First-principles data

DFT-PBEsol predicts that Ni8InAu3Zn4 in Immm, orthorhombic has a DOS near E_F (about ±0.4 eV) of 0.657 states/eV per atom.

TASK predicts that BeHg3Te4(100) in I-42m, tetragonal (thickness t = 6.3 Å) has an electron affinity (EA) of 3.87 eV.